{"compound": "CaRuBi2O8", "space_group": "P2/m, monoclinic", "method": "PBEsol+DMFT", "largest lasting magnetic moment of any d shell in the paramagnetic regime [Bohr magnetons]": 1.409, "highest instantaneous on-site magnetic moment of the d electrons [Bohr magnetons]": 2.068}